Calculated properties

Calculations on CrZn3Se4 (P-43m) (no spin) with GGA-PBEsol yield a DOS within ~0.4 eV of EF of 1.342 states/eV per atom and an energy difference ΔE relative to the ferromagnetically initialised solution of 1635 meV per Cr atom. Calculations on AuCu3-type PuAl₃ (+4.5% biaxial strain in (001), no Poisson relaxation) with r²SCAN+SOC yield a DOS within ~0.4 eV of EF of 0.995 states/eV per atom, a largest single-site spin moment (m_max) of 4.987 μ_B and a largest magnitude of the atomic orbital moment μL of 1.596 μ_B. Calculations on Cr₂VNb₂N₅ (No. 1) (P1 site ordering) with GGA-PBEsol (remark: doubtful: the cells may be in different spin or electronic states, so their differences needn't come from the stated change) yield a DOS within ~0.4 eV of EF of 0.524 states/eV per atom, a spin polarisation near the Fermi level of 3.49 % and an energy difference ΔE with respect to the C2/m ordered configuration of -6.497 meV atom⁻¹. With GGA-PBEsol, we obtain for Zr₂TiCo₂Si₃ (No. 36) ((001) in-plane biaxial strain of +2%) a DOS within ~0.4 eV of EF of 0.799 states/eV per atom, an E_strain of 12.17 meV atom⁻¹ and an average in-plane stress (σxx + σyy)/2 (tensile > 0) of 6.533 GPa. Calculations on CrBiTe₂ (No. 166) with GGA-PBEsol yield a DOS within ~0.4 eV of EF of 0.439 states/eV per atom, a polycrystalline shear modulus in the Voigt-Reuss-Hill approximation of 9.92 GPa, a VRH Young's modulus of 27.85 GPa, a C11 of 55.00 GPa, a C12 of 33.53 GPa and a C13 of 34.70 GPa. With r²SCAN+rVV10, we obtain for NbMo3Se7Te (P3m1) (+2% biaxial strain in the (0001) plane) (remark: doubtful: the average over energy may be far from the value at the Fermi level itself, and can even change the other way) a DOS within ~0.4 eV of EF of 0.237 states/eV per atom. With v2-sregTM, we obtain for Pt₄Ni₅ (No. 12) (ferromagnetic configuration) a DOS within ~0.4 eV of EF of 1.228 states/eV per atom, a spin polarisation near the Fermi level of -50.53 % and a largest single-site spin moment (m_max) of 0.823 μ_B. Calculations on GaBiO2 (C2/m) with r2SCAN meta-GGA yield a DOS within ~0.4 eV of EF of 0.113 states/eV per atom.